DFT results

## 4H-SiC (P63mc), In on C's site, 4H polytype, hexagonal (h) C site, charge +2, 3 unpaired electrons, no free-carrier scattering, 1e20 defects/cm³, averaged over directions
PBEsol (partly with r2SCAN force constants) + T-matrix and Boltzmann transport results
remark: the same calculation in r2SCAN missed its lab check on dopants that give free carriers; the defect's scattering is probably a little low; leaves out scattering by the defect's spin or reorientation; from a small supercell, whose images affect the defect strongly
lattice thermal conductivity at 300 K (with only the defect's force-constant change): 196 W/(m K)

## wurtzite AlN (P63mc), Pd on Al's site, neutral, 3 unpaired electrons, 1e20 defects/cm³, averaged over directions
HSE06 (partly with r2SCAN force constants) + T-matrix and Boltzmann transport results
remark: the same calculation in r2SCAN missed its lab check; leaves out scattering by the defect's spin or reorientation
lattice thermal conductivity at 300 K (free paths limited by boundaries to 20 nm): 29.2 W/(m K)
lattice thermal conductivity at 300 K (free paths limited by boundaries to 100 nm): 60.1 W/(m K)
lattice thermal conductivity at 300 K (free paths limited by boundaries to 1000 nm): 91.4 W/(m K)

## diamond (C), Gd on a lattice site (Gd$_{C}$), net charge -1 per defect, number density 1 x 10^20/cm^3, scattering by free charge carriers excluded
r2SCAN + T-matrix and Boltzmann transport results
remark: this method missed its lab check on dopants that give free carriers
lattice thermal conductivity at 300 K (with only the defect's mass change): 503 W/(m K)
lattice thermal conductivity at 300 K (with only the defect's force-constant change): 485 W/(m K)

## β-Ga$_2$O$_3$, As dopant on a Ga site (As$_{Ga}$), octahedral Ga site, +2 charge state, free-carrier scattering neglected, defect concentration 1×10²⁰ cm⁻³, directionally averaged
r2SCAN + T-matrix and Boltzmann transport results
remark: this method missed its lab check on dopants that give free carriers; the defect's scattering is probably a little low
lattice thermal conductivity at 300 K (with only the defect's force-constant change): 17.2 W/(m K)

## α-Al$_2$O$_3$, S dopant on an O site (S$_{O}$), neutral defect, directionally averaged
HSE06 (partly with r2SCAN force constants) + T-matrix and Boltzmann transport results
remark: the same calculation in r2SCAN missed its lab check
lattice thermal conductivity at 300 K (1e17 defects/cm³): 37.3 W/(m K)
lattice thermal conductivity at 300 K (1e18 defects/cm³): 37.3 W/(m K)
lattice thermal conductivity at 300 K (1e19 defects/cm³): 36.6 W/(m K)
lattice thermal conductivity at 300 K (1e20 defects/cm³): 31.9 W/(m K)
lattice thermal conductivity at 300 K (1e21 defects/cm³): 20.0 W/(m K)

## zinc-blende InP (F$\bar{4}$3m, No. 216), C dopant on an In site (C$_{In}$), charge state +1, free-carrier scattering neglected
r2SCAN + T-matrix and Boltzmann transport results
remark: this method missed its lab check on dopants that give free carriers; the defect's scattering is probably a little low
lattice thermal conductivity at 300 K (1e17 defects/cm³): 64.0 W/(m K)
lattice thermal conductivity at 300 K (1e18 defects/cm³): 62.1 W/(m K)
lattice thermal conductivity at 300 K (1e19 defects/cm³): 50.2 W/(m K)
lattice thermal conductivity at 300 K (1e20 defects/cm³): 24.8 W/(m K)
lattice thermal conductivity at 300 K (1e21 defects/cm³): 10.1 W/(m K)

## bixbyite In2O3 (Ia-3), Au on In's site, S6-symmetric In site, charge +2, no free-carrier scattering, 1e20 defects/cm³
PBEsol (partly with r2SCAN force constants) + T-matrix and Boltzmann transport results
remark: the same calculation in r2SCAN missed its lab check on dopants that give free carriers
lattice thermal conductivity at 300 K (with only the defect's mass change): 11.8 W/(m K)

## beta-Si$_3$N$_4$ (P6$_3$/m, No. 176), Li dopant on a Si site (Li$_{Si}$), defects of charge -3 at 1×10²⁰ cm⁻³, no scattering by free electrons or holes, mean over crystal directions
r2SCAN + T-matrix and Boltzmann transport results
remark: this method missed its lab check on dopants that give free carriers; this method makes the pure crystal's conductivity far too high
lattice thermal conductivity at 300 K (with only the defect's mass change): 176 W/(m K)

## ZnInGaO$_4$ (R3m, No. 160), Fe dopant on a Zn site (Fe$_{Zn}$), ordered approximant, +1 charged defect, 5 unpaired e⁻, excl. free-carrier scattering, directional avg.
PBEsol (partly with r2SCAN force constants) + T-matrix and Boltzmann transport results
remark: the same calculation in r2SCAN missed its lab check on dopants that give free carriers; the defect's scattering is probably a little low; leaves out scattering by the defect's spin or reorientation; the real, disordered material conducts heat much less well
lattice thermal conductivity at 300 K (1e17 defects/cm³): 23.2 W/(m K)
lattice thermal conductivity at 300 K (1e18 defects/cm³): 23.2 W/(m K)
lattice thermal conductivity at 300 K (1e19 defects/cm³): 23.1 W/(m K)
lattice thermal conductivity at 300 K (1e20 defects/cm³): 22.3 W/(m K)
lattice thermal conductivity at 300 K (1e21 defects/cm³): 18.1 W/(m K)

## zinc-blende BP, S dopant on a P site (S$_{P}$), net charge +1 per defect, number density 1 x 10^20/cm^3, scattering by free charge carriers excluded
PBEsol (partly with r2SCAN force constants) + T-matrix and Boltzmann transport results
remark: the same calculation in r2SCAN missed its lab check on dopants that give free carriers
lattice thermal conductivity at 300 K (free paths limited by boundaries to 20 nm): 33.0 W/(m K)
lattice thermal conductivity at 300 K (free paths limited by boundaries to 100 nm): 101 W/(m K)
lattice thermal conductivity at 300 K (free paths limited by boundaries to 1000 nm): 268 W/(m K)

## diamond cubic Si (Fd-3m), Be on Si's site, charge -2, no free-carrier scattering, 1e20 defects/cm³
PBEsol (partly with r2SCAN force constants) + T-matrix and Boltzmann transport results
remark: the same calculation in r2SCAN missed its lab check on dopants that give free carriers
lattice thermal conductivity at 300 K (free paths limited by boundaries to 20 nm): 13.9 W/(m K)
lattice thermal conductivity at 300 K (free paths limited by boundaries to 100 nm): 30.4 W/(m K)
lattice thermal conductivity at 300 K (free paths limited by boundaries to 1000 nm): 57.7 W/(m K)

## cubic BN, Fe dopant on a B site (Fe$_{B}$), charge state +1, free-carrier scattering neglected
r2SCAN + T-matrix and Boltzmann transport results
remark: this method missed its lab check on dopants that give free carriers; the defect's scattering is probably a little low
lattice thermal conductivity at 300 K (1e17 defects/cm³): 811 W/(m K)
lattice thermal conductivity at 300 K (1e18 defects/cm³): 785 W/(m K)
lattice thermal conductivity at 300 K (1e19 defects/cm³): 658 W/(m K)
lattice thermal conductivity at 300 K (1e20 defects/cm³): 369 W/(m K)
lattice thermal conductivity at 300 K (1e21 defects/cm³): 125 W/(m K)